Computed values

Sn3Te2Se (space group Immm)
functional: r2SCAN+rVV10
occupied Te 5p band center relative to the Fermi level: -3.35 eV
Se 4p electron count per atom (filled states): 4.5
occupied Se 4p band center relative to the Fermi level: -3.57 eV

YAg2Te3 (space group C2/m, #12)
functional: r2SCAN+rVV10
occupied Te 5p band center relative to the Fermi level: -2.07 eV

Ba5LaS6 (space group C2/m)
functional: r2SCAN+rVV10
occupied S 3p band center relative to the Fermi level: -3.80 eV

Ta2PtSe4S2 (space group C2/m, #12)
functional: r2SCAN+rVV10
occupied S 3p band center relative to the Fermi level: -3.81 eV

Y4InAsTe2 (space group P2/m, #10)
functional: r2SCAN+rVV10
occupied Te 5p band center relative to the Fermi level: -3.92 eV

Y8BiSb3Te4 (space group R-3m, #166)
functional: r2SCAN+rVV10
occupied Sb 5s band center relative to the Fermi level: -10.04 eV
Sb 5p electron count per atom (filled states): 3.9
occupied Sb 5p band center relative to the Fermi level: -3.10 eV
Te 5s electron count per atom (filled states): 1.6
occupied Te 5s band center relative to the Fermi level: -12.78 eV
Te 5p electron count per atom (filled states): 4.6

La5Si3C (space group P63/mcm)
functional: DFT (r2SCAN)
occupied C 2p band center relative to the Fermi level: -1.29 eV

Cu2SnTe3 (space group Cc)
functional: r2SCAN+rVV10
occupied Te 5s band center relative to the Fermi level: -12.04 eV
Te 5p electron count per atom (filled states): 4.5
occupied Te 5p band center relative to the Fermi level: -3.60 eV

La6GeSb2S3 (space group C2/m, #12)
functional: r2SCAN+rVV10
occupied Ge 4p band center relative to the Fermi level: -1.25 eV
Sb 5s electron count per atom (filled states): 1.4
occupied Sb 5s band center relative to the Fermi level: -9.05 eV
Sb 5p electron count per atom (filled states): 3.6
occupied Sb 5p band center relative to the Fermi level: -2.21 eV
S 3p electron count per atom (filled states): 4.6

RhSn4S8 (space group R-3m, #166)
functional: DFT (r2SCAN)
occupied S 3p band center relative to the Fermi level: -3.95 eV

Y2CBi (space group R-3m, #166)
functional: DFT (r2SCAN)
occupied Bi 6p band center relative to the Fermi level: -2.65 eV

La5BiS4 (space group I4/mmm, #139)
functional: r2SCAN+rVV10
occupied Bi 6p band center relative to the Fermi level: -2.50 eV
S 3p electron count per atom (filled states): 4.5
occupied S 3p band center relative to the Fermi level: -4.55 eV

YFe2BC (space group Cmcm, #63)
functional: DFT (r2SCAN)
occupied C 2p band center relative to the Fermi level: -3.33 eV

Ho2NiAs2 (space group P63/mmc)
functional: DFT (r2SCAN)
occupied As 4p band center relative to the Fermi level: -3.28 eV

Cu2HgGeTe3S (space group Cm, #8)
functional: r2SCAN+rVV10
occupied S 3p band center relative to the Fermi level: -4.33 eV

GeIrSe4 (space group C2/m, #12)
functional: r2SCAN+rVV10
occupied Se 4p band center relative to the Fermi level: -2.95 eV

Eu2Cd2As3 (space group C2/m, #12)
functional: r2SCAN+rVV10
occupied As 4s band center relative to the Fermi level: -11.36 eV
As 4p electron count per atom (filled states): 4.0
occupied As 4p band center relative to the Fermi level: -3.16 eV

BaLaS2 (space group R-3m, #166)
functional: r2SCAN+rVV10
occupied S 3p band center relative to the Fermi level: -4.23 eV

ZnGa3As4 (space group I-42m)
functional: DFT (r2SCAN)
occupied As 4s band center relative to the Fermi level: -10.45 eV
As 4p electron count per atom (filled states): 3.8
occupied As 4p band center relative to the Fermi level: -2.42 eV

Y4SbPSe2 (space group P2/m)
functional: r2SCAN+rVV10
occupied P 3p band center relative to the Fermi level: -3.39 eV
Se 4p electron count per atom (filled states): 4.7
occupied Se 4p band center relative to the Fermi level: -4.82 eV

Cu3SbTe4 (space group I-42m, #121)
functional: r2SCAN+rVV10
occupied Te 5s band center relative to the Fermi level: -11.83 eV
Te 5p electron count per atom (filled states): 4.5
occupied Te 5p band center relative to the Fermi level: -3.44 eV

K4U3TiS8 (space group R-3m)
functional: r2SCAN+rVV10
occupied Ti 3d band center relative to the Fermi level: -1.93 eV
S 3p electron count per atom (filled states): 4.7
occupied S 3p band center relative to the Fermi level: -3.92 eV

Y5BiP4 (space group R-3m, #166)
functional: DFT (r2SCAN)
occupied P 3p band center relative to the Fermi level: -2.66 eV

Y8GeSe3S3 (space group R-3m, #166)
functional: DFT (r2SCAN)
occupied Se 4p band center relative to the Fermi level: -4.84 eV
S 3p electron count per atom (filled states): 4.6
occupied S 3p band center relative to the Fermi level: -5.45 eV